DFT results

We ran r2SCAN+rVV10 on Cd2SeTe3Zn2 (C2, monoclinic) and found that its elastic modulus c11 is 73.8 GPa, its elastic modulus c12 is 42.0 GPa, its elastic modulus c13 is 32.5 GPa, its elastic modulus c22 is 66.9 GPa, its elastic modulus c23 is 42.8 GPa and its elastic modulus c33 is 76.2 GPa.

We ran DFT-r2SCAN on FeNiP4 (P2/m, monoclinic) and found that its elastic modulus c11 is 342 GPa, its elastic modulus c12 is 146 GPa, its elastic modulus c13 is 64.7 GPa, its elastic modulus c22 is 202 GPa, its elastic modulus c23 is 56.2 GPa and its elastic modulus c33 is 428 GPa.

We ran DFT-r2SCAN on AlZnZr (Imma, orthorhombic) and found that its elastic modulus c44 is 80.0 GPa, its elastic modulus c55 is 79.9 GPa and its elastic modulus c66 is 92.5 GPa.

When S3Se2Y6Zn (C2/m, monoclinic) is calculated with DFT-r2SCAN, the elastic modulus c44 is 68.8 GPa, the elastic modulus c55 is 68.4 GPa, the elastic modulus c66 is 50.8 GPa, the elastic modulus c15 is -21.2 GPa, the elastic modulus c25 is 21.6 GPa and the elastic modulus c35 is 0.2 GPa.

When YTiF7 (P21/c) is calculated with DFT-r2SCAN, the elastic modulus c44 is 63.6 GPa, the elastic modulus c55 is 49.8 GPa, the elastic modulus c66 is 43.1 GPa, the elastic modulus c15 is 19.2 GPa, the elastic modulus c25 is -19.2 GPa and the elastic modulus c35 is 0.7 GPa.

We ran DFT-r2SCAN on CoIr5 (C2/m) and found that its elastic modulus c44 is 160 GPa, its elastic modulus c55 is 225 GPa, its elastic modulus c66 is 247 GPa, its elastic modulus c15 is -30.6 GPa, its elastic modulus c25 is 16.3 GPa and its elastic modulus c35 is 13.8 GPa.

When SrPtIn2 (Cmcm) is calculated with DFT-r2SCAN, the elastic modulus c44 is 27.4 GPa, the elastic modulus c55 is 54.7 GPa and the elastic modulus c66 is 28.2 GPa.

When Rh2SnAs (P21/m) is calculated with DFT-r2SCAN, the elastic modulus c46 is 10.3 GPa.